Calculated properties

Task: estimate the r2SCAN ΔSCF on r2SCAN+rVV10 geometries result for a surface Hf atom (bonded to 5 O and N, and to N of the adsorbate; 1.1 Å below the adsorbate-free surface's top heavy atom) beside the adsorbed product of the step N-H* + Hf(NMe2)4 → N-Hf(NMe2)3* + HNMe2 on amine-functionalized monoclinic HfO2(001) bearing 3.8 bridging NH2 and 3.8 bridging OH groups per square nanometer (coverage 0.95 per nm²) (remark: its lab check passed, but had no case like this; the surface is metastable, as it has a lower form; its calibration, in a metal, may not carry over; the product may have lower forms; less sure for a transition metal in a compound).
Answer: Hf 4f7/2 core-electron binding energy (CEBE) from the adsorbate-free substrate's vacuum level on a scale anchored to one measured line 20.57 eV